DFT results

Compound & Symmetry & Method & Average volume per atom [Å3/atom] \\
\hline
Pt$_{6}$TeSe$_{5}$ & R32, rhombohedral & PBEsol & 18.8 \\